MgCrF5 in C2/c, on the lattice of MnCrF5; DFT-PBEsol (remark: doubtful); harmonic mean of the directional hole effective masses: 4.877 m₀
hexagonal CsSrCO<sub>3</sub>F in P-6m2, under biaxial strain of -2% in the (11-20) plane; DFT (LDA) (remark: doubtful); harmonic mean of the directional hole effective masses: 2.041 m₀
rhombohedral AuTaCl<sub>6</sub> in R-3; DFT-r2SCAN (remark: doubtful); harmonic mean of the directional hole effective masses: 0.891 m₀
triclinic C<sub>28</sub>H<sub>12</sub>F<sub>4</sub>N<sub>4</sub>O<sub>2</sub>S<sub>2</sub> in P-1; rVV10 (remark: doubtful: the gap is so narrow that the bands may be inverted); harmonic mean of the directional hole effective masses: 1.395 m₀
triclinic H<sub>2</sub>GaCl<sub>5</sub> in P1; HSE06+D3 (remark: doubtful); harmonic mean of the directional hole effective masses: 5.163 m₀
double perovskite strontium aluminum niobate, under biaxial strain of +1.5% in the (111) plane; DFT-PBEsol (remark: doubtful: the result may have an error that comes from the set-up or the analysis); harmonic mean of the directional hole effective masses: 1.218 m₀
monoclinic C<sub>6</sub>H<sub>8</sub>N<sub>8</sub>O<sub>8</sub> in C2/m, under 6 GPa; DFT (LDA); harmonic mean of the directional hole effective masses: 0.987 m₀
C4H5N3O2 in P1, at 4 GPa; rVV10 (remark: doubtful: it relaxed to a cell whose proportions differ from the given one's by over 8%); harmonic mean of the directional hole effective masses: 1.161 m₀